Calculated properties

Crystal & Space group & Method & Remark & Result \\
\hline
ordered Ba$_{0.5}$Ca$_{0.5}$Te$_{2}$ & P4/nbm, tetragonal & HSE06 with spin-orbit coupling where it matters, averaged at 300 K, over all directions & - & average effective mass of holes with the HSE06 hybrid functional 0.36 mₑ \\
SmGaTe2 & P21/m & HSE06+D3 & 4f moments left out & magnetic moment per atom 0.00 μB per atom \\
AlIn$_{2}$P$_{3}$ & Imm2, orthorhombic & r²SCAN+rVV10 & - & density 4.10 g/cm3; formation energy with respect to competing phases 6 meV/atom; energy of cohesion 3.76 eV atom⁻¹ \\
AlRu$_{3}$Gd$_{2}$ & R$\bar{3}$m, rhombohedral & r2SCAN & - & density 9.80 g/cm3; formation energy with respect to competing phases -32 meV/atom; energy of cohesion 5.53 eV atom⁻¹; total density of states (TDOS) at E$_{F}$ 0.50 per eV per atom \\
ZnZr$_{2}$N(010) slab & Cmcm, orthorhombic & PBEsol & - & surface formation energy 1.71 J/m^2 \\
Al$_{2}$TiSi & I4/mmm, tetragonal & r2SCAN & - & elongation of the Wulff shape 1.07; particle flatness (Wulff model) 1; weighted surface energy of the Wulff shape 1.348 J/m^2; formation energy of a 5 nm nanoparticle -0.245 eV atom⁻¹; particle sphericity from the Wulff construction 0.92 \\
HfTe5 & Cmcm & r²SCAN+D4 & - & bulk modulus 23 GPa \\
K2Zn2Mo3O12 & P21/c & r²SCAN+U & - & magnetic moment per atom 0.00 μB per atom \\